Simulation summary

[GGA-PBEsol] CdLaLuSiO6 (space group R3), on the lattice of MgLaLuSiO6: lowest optical phonon at the zone centre (negative if imaginary) = 121.8 cm⁻¹, mean electronic relative permittivity = 4.644, long-wavelength refractive index (mean over directions) = 2.155, birefringence (extraordinary less ordinary index) = -0.080